Computed values

Task: estimate the r²SCAN result for LiCu3 (space group Pm-3m) (+1.2% shear strain between [110] and [001]).
Answer: nearest-neighbor distance averaged over all atoms 2.525 Å, d_min(Cu–first shell) 2.525 Å and maximum first-shell bond length around copper 2.546 Å

Q: What does r²SCAN+rVV10 give for CsVOBr3Cl (space group P1, #1) (on the lattice of RbVOBr3Cl)?
A: The nearest-neighbor distance averaged over all atoms is 2.290 Å and the Cs-site bond length averaged over the 14 nearest neighbours is 3.661 Å.

Task: estimate the r²SCAN result for CsHgInBr6 (space group P312, #149) (on the lattice of CsHgInCl6).
Answer: nearest-neighbor distance averaged over all atoms 2.746 Å and Br-site bond length averaged over the 2 nearest neighbours 2.707 Å

Task: estimate the r²SCAN result for Ca2OTe (space group I-42d, #122) (on the lattice of Cd2OTe).
Answer: nearest-neighbor distance averaged over all atoms 2.360 Å and Ca-site bond length averaged over the 2 nearest neighbours 2.166 Å

Q: What does r²SCAN give for Ta2CrIr (space group P4/mmm, #123) (-3.6% biaxial strain in the (001) plane, other dimensions held)?
A: The nearest-neighbor distance averaged over all atoms is 2.613 Å, the d_min(Ta–first shell) is 2.578 Å and the maximum first-shell bond length around tantalum is 3.360 Å.

Task: estimate the r²SCAN result for SrMgAsO4F (space group C2/c) (on the lattice of CaMgAsO4F).
Answer: nearest-neighbor distance averaged over all atoms 1.818 Å and Sr-site bond length averaged over the 7 nearest neighbours 2.513 Å

Task: estimate the r²SCAN result for PdCd2Ga (space group Fmmm, #69) (on the lattice of PdAu2Ga).
Answer: nearest-neighbor distance averaged over all atoms 2.708 Å and mean first-shell distance ⟨R⟩ for the Cd site 2.881 Å

Task: estimate the r²SCAN result for AgLa2Y (space group I-4m2, #119) (on the lattice of MgLa2Y).
Answer: nearest-neighbor distance averaged over all atoms 3.556 Å and Ag-site bond length averaged over the 12 nearest neighbours 3.584 Å

Task: estimate the r²SCAN result for Sc3S2 (space group R-3m, #166) (+2.4% uniaxial strain along [0001], other dimensions held).
Answer: nearest-neighbor distance averaged over all atoms 2.609 Å, d_min(S–first shell) 2.600 Å and maximum first-shell bond length around sulfur 2.623 Å

Q: What does r²SCAN give for TaIrRhNi (space group Pmmm, #47) (on the lattice of HfIrRhNi)?
A: The nearest-neighbor distance averaged over all atoms is 2.709 Å and the Ta-site bond length averaged over the 12 nearest neighbours is 2.732 Å.

Task: estimate the HSE06 result for Sr3Ti2GeO9 (space group P-3m1, #164) (on the lattice of Sr3Ti2SnO9).
Answer: nearest-neighbor distance averaged over all atoms 2.124 Å and Ge-site bond length averaged over the 6 nearest neighbours 1.942 Å

Task: estimate the r²SCAN result for Ga6P4AsSb (space group P3m1, #156) (on the lattice of In6P4AsSb).
Answer: nearest-neighbor distance averaged over all atoms 2.578 Å and Ga-site bond length averaged over the 4 nearest neighbours 2.621 Å

Task: estimate the r²SCAN result for Al2NiSi (space group P63/mmc, #194) (on the lattice of Mg2NiSi).
Answer: nearest-neighbor distance averaged over all atoms 2.560 Å and Al-site bond length averaged over the 11 nearest neighbours 2.782 Å

Task: estimate the r²SCAN result for Cu2ZnSiS4 (space group Pmn21) (+1.5% biaxial strain in the (001) plane, other dimensions held).
Answer: nearest-neighbor distance averaged over all atoms 2.216 Å, d_min(Cu–first shell) 2.295 Å and maximum first-shell bond length around copper 2.336 Å

Task: estimate the r²SCAN result for Pb3Hg5S6Se2 (space group P3m1, #156) (on the lattice of Cd3Hg5S6Se2).
Answer: nearest-neighbor distance averaged over all atoms 2.576 Å and Pb-site bond length averaged over the 4 nearest neighbours 2.769 Å

Q: What does r²SCAN give for Ti3MoIr2 (space group Cmmm, #65) (+1% biaxial strain in the (001) plane, other dimensions held)?
A: The nearest-neighbor distance averaged over all atoms is 2.688 Å, the d_min(Ti–first shell) is 2.665 Å and the maximum first-shell bond length around titanium is 2.725 Å.

Q: What does r²SCAN give for Ba2PtZn (space group Amm2, #38) (on the lattice of Sr2PtZn)?
A: The nearest-neighbor distance averaged over all atoms is 2.899 Å and the Ba-site bond length averaged over the 7 nearest neighbours is 3.306 Å.

Task: estimate the r²SCAN result for YSc2Ga3N6 (space group P-3m1, #164) (on the lattice of YSc2Al3N6).
Answer: nearest-neighbor distance averaged over all atoms 2.162 Å and Ga-site bond length averaged over the 6 nearest neighbours 2.130 Å

Q: What does r²SCAN give for Cu2AsTe (space group P-6m2, #187) (on the lattice of Pd2AsTe)?
A: The nearest-neighbor distance averaged over all atoms is 2.615 Å and the Cu-site bond length averaged over the 8 nearest neighbours is 2.750 Å.

Task: estimate the r²SCAN result for Mg3Rh2Au (space group Cmmm) (on the lattice of Mg3Rh2Ni).
Answer: nearest-neighbor distance averaged over all atoms 2.624 Å and Au-site bond length averaged over the 8 nearest neighbours 2.695 Å

Task: estimate the r²SCAN result for Mo4W5 (space group P-3m1, #164) (+4.5% shear strain between [1-100] and [0001]).
Answer: nearest-neighbor distance averaged over all atoms 2.719 Å, d_min(Mo–first shell) 2.718 Å and maximum first-shell bond length around molybdenum 2.779 Å

Task: estimate the r²SCAN result for Zr3Au2Cd (space group P4/mmm, #123) (on the lattice of Zr3Au2In).
Answer: nearest-neighbor distance averaged over all atoms 3.001 Å and Cd-site bond length averaged over the 12 nearest neighbours 3.135 Å

Q: What does r²SCAN give for Al2Rh (space group Pmmm, #47) (on the lattice of Al2Cu)?
A: The nearest-neighbor distance averaged over all atoms is 2.606 Å and the Rh-site bond length averaged over the 12 nearest neighbours is 2.698 Å.

Task: estimate the r²SCAN result for HgGeSb2 (space group R-3m, #166) (on the lattice of InGeSb2).
Answer: nearest-neighbor distance averaged over all atoms 2.929 Å and Hg-site bond length averaged over the 6 nearest neighbours 3.054 Å

Q: What does r²SCAN+D3(BJ) give for AuGaSSe (space group P63mc, #186) (on the lattice of InGaSSe)?
A: The nearest-neighbor distance averaged over all atoms is 2.439 Å and the Au-site bond length averaged over the 4 nearest neighbours is 2.479 Å.

Task: estimate the HSE06 result for Ca4OS3 (space group Pmn21, #31) (+2.4% shear strain between [100] and [010]).
Answer: nearest-neighbor distance averaged over all atoms 2.437 Å, d_min(O–first shell) 2.270 Å and maximum first-shell bond length around oxygen 2.340 Å

Q: What does r²SCAN give for Pt3Au6ZnHg2 (space group Cmm2, #35) (+2% biaxial strain in the (100) plane, other dimensions held)?
A: The nearest-neighbor distance averaged over all atoms is 2.788 Å, the d_min(Hg–first shell) is 2.866 Å and the maximum first-shell bond length around mercury is 3.112 Å.

Q: What does r²SCAN give for Mg2CdO3 (space group P-6m2, #187) (on the lattice of Mg2ZnO3)?
A: The nearest-neighbor distance averaged over all atoms is 1.988 Å and the Cd-site bond length averaged over the 5 nearest neighbours is 2.088 Å.

Q: What does HSE06 give for AgYSSe (space group R3m, #160) (on the lattice of NaYSSe)?
A: The nearest-neighbor distance averaged over all atoms is 2.835 Å and the Ag-site bond length averaged over the 6 nearest neighbours is 2.963 Å.

Task: estimate the r²SCAN result for lithium niobite (LiNbO2) (+2% biaxial strain in the (10-10) plane, other dimensions held).
Answer: nearest-neighbor distance averaged over all atoms 2.131 Å, d_min(Li–first shell) 2.129 Å and maximum first-shell bond length around lithium 2.172 Å

Q: What does r²SCAN give for Rb2AsCl5 (space group I4mm, #107) (on the lattice of Rb2AsBr5)?
A: The nearest-neighbor distance averaged over all atoms is 2.722 Å and the mean first-shell distance ⟨R⟩ for the Cl site is 2.453 Å.

Task: estimate the r²SCAN result for wurtzite CdS (space group P63mc, #186) (+2.25% shear strain between [0001] and [1-100]).
Answer: nearest-neighbor distance averaged over all atoms 2.546 Å, d_min(Cd–first shell) 2.546 Å and maximum first-shell bond length around cadmium 2.553 Å